1. PrAlSi2 (P-3m1): r2SCAN ⟨V_Bader⟩(Pr) 21.4 Å3, ⟨V_Bader⟩(Al) 8.3 Å3, ⟨V_Bader⟩(Si) 27.5 Å3
2. Ca3Pt2Ga4 (C2/m): r2SCAN ⟨V_Bader⟩(Ca) 14.2 Å3, ⟨V_Bader⟩(Pt) 30.2 Å3, ⟨V_Bader⟩(Ga) 22.4 Å3
3. orthorhombic Sc7AsS5 (Cmcm): r2SCAN ⟨V_Bader⟩(Sc) 12.0 Å3, ⟨V_Bader⟩(As) 32.3 Å3, ⟨V_Bader⟩(S) 24.7 Å3
4. tetragonal Hf4NiPt (I422): r2SCAN ⟨V_Bader⟩(Hf) 17.8 Å3, ⟨V_Bader⟩(Ni) 17.2 Å3, ⟨V_Bader⟩(Pt) 24.0 Å3
5. hexagonal ordered Ti2In0.5Ga0.5N (P-6m2): r2SCAN ⟨V_Bader⟩(Ti) 10.1 Å3, ⟨V_Bader⟩(In) 24.1 Å3, ⟨V_Bader⟩(Ga) 21.2 Å3, ⟨V_Bader⟩(N) 11.6 Å3
6. monoclinic In3Ga2Bi4 (C2/m): r²SCAN+rVV10 ⟨V_Bader⟩(In) 26.0 Å3, ⟨V_Bader⟩(Ga) 20.4 Å3, ⟨V_Bader⟩(Bi) 33.3 Å3
7. orthorhombic La2Cu3Ga (Imm2): r2SCAN ⟨V_Bader⟩(La) 23.5 Å3, ⟨V_Bader⟩(Cu) 20.2 Å3, ⟨V_Bader⟩(Ga) 22.5 Å3
8. triclinic Sr3Bi9Ta7SiO36 (P1): r2SCAN ⟨V_Bader⟩(Sr) 14.9 Å3, ⟨V_Bader⟩(Bi) 18.9 Å3, ⟨V_Bader⟩(Ta) 9.1 Å3, ⟨V_Bader⟩(Si) 2.8 Å3, ⟨V_Bader⟩(O) 13.2 Å3